Simulation summary

HSE06 on r2SCAN+rVV10 geometries gives the nonpolar orthorhombic Pbcn polymorph of Hf0.5Zr0.5O2 at an Be cation fraction of 3.12% and a compensating O-vacancy site fraction of 1.56% (zero external stress, random alloy modelled by one Zr16Hf15BeO63 SQS) (remark: not checked against measurements) a ΔE relative to the polar Pca2_1 phase of 30.5 meV per formula unit.
HSE06 on r2SCAN+rVV10 geometries gives P21/c monoclinic Hf0.5Zr0.5O2 with 6.25% Gd and 3.12% Ce cation-site substitution and 1.56% compensating O-site vacancies (zero external stress, random alloy modelled by one Zr15Hf14Gd2CeO63 SQS) (remark: not checked against measurements) a ΔE relative to the polar Pca2_1 phase of -46.8 meV per formula unit.
r2SCAN+rVV10 gives erbium-doped HfO2, antipolar orthorhombic phase (Pbca), 18.8% of cation sites doped, 4.69% of oxygen sites vacant as compensation (zero external stress, random alloy modelled by one Hf26Er6O61 SQS) (remark: not checked against measurements; the polar phase is strongly distorted; a more distorted form of the stress-free antipolar phase is lower) a ΔE relative to the polar Pca2_1 phase of -0.3 meV per formula unit.
PBEsol gives antipolar orthorhombic (Pbca) Hf0.5Zr0.5O2 with Sn on 6.25% of the cation sites and uncompensated vacancies on 3.12% of the O sites (stress-free, one quasi-random Hf15Zr15Sn2O62 cell) (remark: not checked against measurements) a ΔE relative to the polar Pca2_1 phase of -10.0 meV per formula unit.